Calculated properties

We ran DFT (r2SCAN) on Ba₂Sr₆Ag (Fm3̄m, #225) and found that its principal EFG component Vzz at the Sr site is -3.76 ×10²¹ V/m², its Sr quadrupolar asymmetry parameter ηQ is 0.28, its magnitude of the Sr quadrupole coupling constant is 27.7 MHz and its highest Sr NQR frequency is 4.59 MHz.
When Y3IrPt2Zn3 (P-62m) is calculated with DFT (r2SCAN), the principal EFG component Vzz at the Ir site is 4.48 ×10²¹ V/m², the Ir quadrupolar asymmetry parameter ηQ is 0.00, the magnitude of the Ir quadrupole coupling constant is 88.5 MHz and the highest Ir NQR frequency is 44.2 MHz.
We ran DFT (r2SCAN) on Ti8Ir2Ga (C2/m) and found that its principal EFG component Vzz at the Ir site is 4.52 ×10²¹ V/m², its Ir quadrupolar asymmetry parameter ηQ is 0.06, its magnitude of the Ir quadrupole coupling constant is 89.2 MHz and its highest Ir NQR frequency is 44.6 MHz.
When Ta₃RhPt₂ (P4/mmm, #123) is calculated with DFT (r2SCAN), the principal EFG component Vzz at the Pt site is -17.5 ×10²¹ V/m² and the Pt quadrupolar asymmetry parameter ηQ is 0.00.
We ran DFT (r2SCAN) on La3Ir2Cu2Si4 (Immm) and found that its principal EFG component Vzz at the Ir site is -5.26 ×10²¹ V/m², its Ir quadrupolar asymmetry parameter ηQ is 0.33, its magnitude of the Ir quadrupole coupling constant is 104 MHz and its highest Ir NQR frequency is 52.9 MHz.
When Ca₈Ga₂Sn (C2/m, #12) is calculated with DFT (r2SCAN), the principal EFG component Vzz at the Sn site is 8.24 ×10²¹ V/m² and the Sn quadrupolar asymmetry parameter ηQ is 0.43.
We ran DFT (r2SCAN) on Ca₃AuAl₃Si₂ (P6̄2m, #189) and found that its principal EFG component Vzz at the Au site is 1.49 ×10²¹ V/m² and its Au quadrupolar asymmetry parameter ηQ is 0.00.
When Hg₃SiSe₂F₆ (P3̄m1, #164) is calculated with r2SCAN+rVV10, the principal EFG component Vzz at the Hg site is -63.5 ×10²¹ V/m², the Hg quadrupolar asymmetry parameter ηQ is 0.30, the magnitude of the Hg quadrupole coupling constant is 595 MHz, the highest Hg NQR frequency is 302 MHz and the principal EFG component Vzz at the Si site is 0.20 ×10²¹ V/m².
We ran DFT (r2SCAN) on Ti3Nb2Pt (Cmmm) and found that its principal EFG component Vzz at the Pt site is -12.4 ×10²¹ V/m² and its Pt quadrupolar asymmetry parameter ηQ is 0.02.
When La₃AuN (Pnma, #62) is calculated with r2SCAN+rVV10, the principal EFG component Vzz at the Au site is 7.61 ×10²¹ V/m², the Au quadrupolar asymmetry parameter ηQ is 0.13, the magnitude of the Au quadrupole coupling constant is 101 MHz and the highest Au NQR frequency is 50.5 MHz.
We ran DFT (r2SCAN) on HgMnGa₄S₈ (P4̄, #81) and found that its principal EFG component Vzz at the Hg site is 6.31 ×10²¹ V/m², its Hg quadrupolar asymmetry parameter ηQ is 0.00, its magnitude of the Hg quadrupole coupling constant is 59.1 MHz and its highest Hg NQR frequency is 29.5 MHz.
We ran DFT (r2SCAN) on Ag₂Au (Immm, #71) and found that its principal EFG component Vzz at the Au site is -6.63 ×10²¹ V/m², its Au quadrupolar asymmetry parameter ηQ is 0.38, its magnitude of the Au quadrupole coupling constant is 87.7 MHz and its highest Au NQR frequency is 44.9 MHz.
When alpha-Hg3S2Cl2 (I213) is calculated with r2SCAN+rVV10, the principal EFG component Vzz at the Hg site is -52.9 ×10²¹ V/m², the Hg quadrupolar asymmetry parameter ηQ is 0.15, the magnitude of the Hg quadrupole coupling constant is 495 MHz and the highest Hg NQR frequency is 248 MHz.
We ran DFT (r2SCAN) on MnPt₂Sn₄ (R3̄m, #166) and found that its principal EFG component Vzz at the Pt site is -2.99 ×10²¹ V/m² and its Pt quadrupolar asymmetry parameter ηQ is 0.00.
We ran DFT (r2SCAN) on Hg3HfSe2F6 (P-3m1) and found that its principal EFG component Vzz at the Hg site is -57.5 ×10²¹ V/m², its Hg quadrupolar asymmetry parameter ηQ is 0.20, its magnitude of the Hg quadrupole coupling constant is 538 MHz, its highest Hg NQR frequency is 271 MHz and its principal EFG component Vzz at the Hf site is 5.23 ×10²¹ V/m².
We ran DFT (r2SCAN) on LaPt₄Au (F4̄3m, #216) and found that its principal EFG component Vzz at the Pt site is -18.4 ×10²¹ V/m², its Pt quadrupolar asymmetry parameter ηQ is 0.00 and its principal EFG component Vzz at the Au site is 0.00 ×10²¹ V/m².
When IrPdGe2 (Pmc21) is calculated with DFT (r2SCAN), the principal EFG component Vzz at the Ir site is 11.1 ×10²¹ V/m², the Ir quadrupolar asymmetry parameter ηQ is 0.54, the magnitude of the Ir quadrupole coupling constant is 220 MHz and the highest Ir NQR frequency is 115 MHz.
When Sc₄Ir₂Ga (R3̄m, #166) is calculated with DFT (r2SCAN), the principal EFG component Vzz at the Ir site is 3.15 ×10²¹ V/m², the Ir quadrupolar asymmetry parameter ηQ is 0.00, the magnitude of the Ir quadrupole coupling constant is 62.1 MHz and the highest Ir NQR frequency is 31.1 MHz.
We ran DFT (r2SCAN) on TiOsP (P6̄2m, #189) and found that its principal EFG component Vzz at the Os site is 3.17 ×10²¹ V/m² and its Os quadrupolar asymmetry parameter ηQ is 0.34.
When Ba₆RhAgAu (P3̄1c, #163) is calculated with DFT (r2SCAN), the principal EFG component Vzz at the Au site is -2.80 ×10²¹ V/m², the Au quadrupolar asymmetry parameter ηQ is 0.00, the magnitude of the Au quadrupole coupling constant is 37.0 MHz and the highest Au NQR frequency is 18.5 MHz.
When Mg₂PtSi₂ (P4/mbm, #127) is calculated with DFT (r2SCAN), the principal EFG component Vzz at the Si site is -1.47 ×10²¹ V/m².
When Ag₃Au₂Zn₃ (Pmmm, #47) is calculated with DFT (r2SCAN), the principal EFG component Vzz at the Au site is -6.50 ×10²¹ V/m², the Au quadrupolar asymmetry parameter ηQ is 0.84, the magnitude of the Au quadrupole coupling constant is 85.9 MHz and the highest Au NQR frequency is 47.8 MHz.
When MgIr₄Ge₆ (I4̄2m, #121) is calculated with DFT (r2SCAN), the principal EFG component Vzz at the Ir site is 5.77 ×10²¹ V/m² and the Ir quadrupolar asymmetry parameter ηQ is 0.27.
When Cu₂AuSi (Pnma, #62) is calculated with DFT (r2SCAN), the principal EFG component Vzz at the Au site is -15.3 ×10²¹ V/m² and the Au quadrupolar asymmetry parameter ηQ is 0.60.
When La5AgZn2 (Ibam) is calculated with DFT (r2SCAN), the principal EFG component Vzz at the Ag site is 8.09 ×10²¹ V/m² and the Ag quadrupolar asymmetry parameter ηQ is 0.12.
When Y₅Pd₄Pt (P4/mmm, #123) is calculated with DFT (r2SCAN), the principal EFG component Vzz at the Pt site is -1.63 ×10²¹ V/m² and the Pt quadrupolar asymmetry parameter ηQ is 0.00.
When Ca₃PdPt₂ (Cmmm, #65) is calculated with DFT (r2SCAN), the principal EFG component Vzz at the Pd site is -0.85 ×10²¹ V/m², the Pd quadrupolar asymmetry parameter ηQ is 0.54, the magnitude of the Pd quadrupole coupling constant is 13.5 MHz, the highest Pd NQR frequency is 3.86 MHz, the principal EFG component Vzz at the Pt site is 0.84 ×10²¹ V/m² and the Pt quadrupolar asymmetry parameter ηQ is 0.89.
When Ca₄IrAu (C2/c, #15) is calculated with DFT (r2SCAN), the principal EFG component Vzz at the Ir site is -30.7 ×10²¹ V/m², the Ir quadrupolar asymmetry parameter ηQ is 0.15, the magnitude of the Ir quadrupole coupling constant is 606 MHz, the highest Ir NQR frequency is 304 MHz, the principal EFG component Vzz at the Au site is 9.75 ×10²¹ V/m² and the Au quadrupolar asymmetry parameter ηQ is 0.49.
We ran DFT (r2SCAN) on Ti2IrGa (Cmmm) and found that its principal EFG component Vzz at the Ir site is 8.59 ×10²¹ V/m² and its Ir quadrupolar asymmetry parameter ηQ is 0.93.
When CaZrIrO₆ (P3̄1c, #163) is calculated with DFT (r2SCAN), the principal EFG component Vzz at the Ir site is 0.72 ×10²¹ V/m², the Ir quadrupolar asymmetry parameter ηQ is 0.26, the magnitude of the Ir quadrupole coupling constant is 14.3 MHz and the highest Ir NQR frequency is 7.22 MHz.
We ran DFT (r2SCAN) on IrCu₇Zn₃ (Cm, #8) and found that its principal EFG component Vzz at the Ir site is -4.46 ×10²¹ V/m², its Ir quadrupolar asymmetry parameter ηQ is 0.74, its magnitude of the Ir quadrupole coupling constant is 87.9 MHz and its highest Ir NQR frequency is 47.8 MHz.
We ran DFT (r2SCAN) on CaAu₂Zn₆ (P4/mmm, #123) and found that its principal EFG component Vzz at the Au site is -17.8 ×10²¹ V/m² and its Au quadrupolar asymmetry parameter ηQ is 0.00.